{"formula": "BaPbHf2O6", "sg": "Pmm2", "xc": "vdW-DF-cx", "electron effective mass [electron masses]": 0.94}
{"formula": "Fe3GeO4", "sg": "I-42m", "case": "at 3 GPa", "xc": "DFT-HSE06", "remark": "not the ground state", "density of states within about 0.2 eV of the Fermi level [states/eV per atom]": 0.150, "spin polarisation near the Fermi level [%]": -100, "largest spin moment on one atom [μB]": 3.759}
{"formula": "SnCoIrV", "sg": "F-43m", "case": "on the lattice of MnIrCoSn", "xc": "DFT-PBEsol", "magnetic moment [μB per atom]": 0.74}
{"formula": "Ni2TiSi6", "sg": "Immm", "xc": "DFT-r2SCAN", "volume [Å³ per atom]": 14.0}